Computed values

O_i near the SiO2/Si0.75Ge0.25(110) interface, Si0.75Ge0.25 coherently strained to Si, 0.3 Å into the Si0.75Ge0.25 from interface 1, 2 Si neighbours at charge 0, 2 Si at charge -2 by HISS (remark: one site in one model; a metastable level in HSE06; its rebonding leaves an atom further out short of a bond; the same calculation in HSE06 missed its lab check) → thermodynamic charge transition level ε(-1/-2) referenced to the Si0.75Ge0.25 valence band maximum 1.16 eV